| formula | method | average vibrational frequency of the barium atoms [cm⁻¹] | average vibrational frequency of the calcium atoms [cm⁻¹] | average vibrational frequency of the antimony atoms [cm⁻¹] | average vibrational frequency of the oxygen atoms [cm⁻¹] |
|---|---|---|---|---|---|
| 6H-perovskite Ba3CaO9Sb2 | r2SCAN | 89 | 265 | 240 | 392 |